Simulation summary

* Bi6WO12 (R-3): HSE06 hybrid DFT calculated minimum direct band gap 3.61 eV
* defect chalcopyrite HgIn2Te4: HSE06 hybrid DFT calculated minimum direct band gap 1.31 eV, calculated band gap including spin-orbit coupling 1.00 eV, D_calc 6.16 g cm⁻³, E_compound − E_competing phases -16 meV per atom [experiment: band gap 0.86 eV (defect chalcopyrite (uncertain), 298 K), density 6.34 g/cm³ (tetragonal, chalcopyrite type, directly measured)]
* BaRhAgH6 (F-43m): HSE06 hybrid DFT calculated minimum direct band gap 4.44 eV
* kesterite Ag2ZnSnTe4: HSE06 hybrid DFT calculated minimum direct band gap 0.86 eV